First-principles data

[r²SCAN with HSE06 band edges] orthorhombic perovskite calcium zirconium sulfide, Ca_i defect (remark: further charges may be stable): (+2/+1) double donor level above the valence band = 2.01 eV, (+2/+1) double donor level below the conduction band = 0.01 eV, (+1/0) donor level above the valence band = 2.02 eV, donor ionization energy (+1/0) = 0.00 eV
[r²SCAN with HSE06 band edges] Rb2NaHoF6 in I4/m, Ho on Na's site (remark: further charges may be stable; 4f levels left out): (+2/+1) double donor level above the valence band = 7.55 eV, (+2/+1) double donor level below the conduction band = 1.34 eV, (+1/0) donor level above the valence band = 7.96 eV, donor ionization energy (+1/0) = 0.93 eV
[HSE06 hybrid DFT] Cs2PtC2 in P-3m1, C vacancy: (+2/+1) double donor level above the valence band = 0.00 eV, (+2/+1) double donor level below the conduction band = 1.93 eV, (+1/0) donor level above the valence band = 0.78 eV, donor ionization energy (+1/0) = 1.15 eV
[r²SCAN with HSE06 band edges] Sr2ZnO3 in Pnma, Zn_i defect (remark: further charges may be stable): (+2/+1) double donor level above the valence band = 3.31 eV, (+2/+1) double donor level below the conduction band = 0.99 eV, (+1/0) donor level above the valence band = 3.64 eV, donor ionization energy (+1/0) = 0.66 eV
[HSE06 hybrid DFT] beta-silicon nitride, Pd_Si defect: (+1/0) donor level above the valence band = 0.38 eV, donor ionization energy (+1/0) = 5.38 eV, acceptor ionization energy (0/−1) = 1.54 eV, (0/−1) acceptor level below the conduction band = 4.23 eV, (−1/−2) double acceptor level above the valence band = 2.66 eV, (−1/−2) double acceptor level below the conduction band = 3.11 eV
[r²SCAN with HSE06 band edges] Mg2ZnS3 in Cc, Zn on S's site, site 4a at 0.38 0.08 0.13 (remark: further charges may be stable): acceptor ionization energy (0/−1) = 3.53 eV, (0/−1) acceptor level below the conduction band = 0.57 eV
[HSE06 hybrid DFT] monoclinic zirconia in P21/c, (Vac_O–Ga_Zr) defect complex: (−2/−3) triple acceptor level above the valence band = 5.17 eV, (−2/−3) triple acceptor level below the conduction band = 0.04 eV
[HSE06 hybrid DFT] rock salt scandium nitride in Fm-3m, Li_i defect: (+1/0) donor level above the valence band = 0.92 eV, donor ionization energy (+1/0) = 0.00 eV
[DD-RSH-CAM] AgHg2AlTe4 in I-42m, N on Te's site: acceptor ionization energy (0/−1) = 0.02 eV, (0/−1) acceptor level below the conduction band = 1.19 eV
[r²SCAN with HSE06 band edges] Cu2GaAlSe2S2 in C2, Si_Ga defect (remark: further charges may be stable): (+1/−1) transition level above the valence band = 1.92 eV, (+1/−1) transition level below the conduction band = 0.25 eV
[HSE06 hybrid DFT] ZnBe2S3 in Fdd2, F on S's site, site 16b at 0.02 0.42 0.62: (+1/−1) transition level above the valence band = 2.75 eV, (+1/−1) transition level below the conduction band = 1.35 eV
[DD-RSH-CAM] CaTe2 in Pa-3, Vac_Te defect: (+2/0) transition level above the valence band = 0.42 eV, (+2/0) transition level below the conduction band = 2.54 eV
[r²SCAN with HSE06 band edges] KNaS in Pnma, Tb_Na defect (remark: further charges may be stable; 4f levels left out): (+2/+1) double donor level above the valence band = 2.66 eV, (+2/+1) double donor level below the conduction band = 0.96 eV
[r²SCAN+rVV10 with HSE06 band edges] Ag2In2Te3S in C2, Vac_S defect: acceptor ionization energy (0/−1) = 1.01 eV, (0/−1) acceptor level below the conduction band = 0.05 eV
[HSE06 hybrid DFT] Sr3B2S6 in C2/c, Mn_Sr defect, site 8f at 0.16 0.49 0.59: (+1/0) donor level above the valence band = 0.18 eV, donor ionization energy (+1/0) = 3.12 eV, acceptor ionization energy (0/−1) = 2.61 eV, (0/−1) acceptor level below the conduction band = 0.69 eV
[r²SCAN with HSE06 band edges] CaF2 (calcium fluoride) in Pnma, Na_Ca defect (remark: further charges may be stable): acceptor ionization energy (0/−1) = 2.53 eV, (0/−1) acceptor level below the conduction band = 7.49 eV